Calculated properties

pristine wurtzite ZnO(10-10), surface Zn atom (bonded to H and 3 O; 0.9 Å below the adsorbate-free surface's top heavy atom) beside the adsorbed product of the step SiH3* → SiH2* + H* (earlier: SiH3(NiPr2) dissociates at its bond to NiPr2), adsorbed at an areal density of 0.75/nm² by PBEsol ΔSCF on r2SCAN+rVV10 geometries (remark: its lab check passed, but had no case like this; the product may have lower forms) -> core-level Zn 2p3/2 binding-energy shift (relative to the substrate's own line) 0.54 eV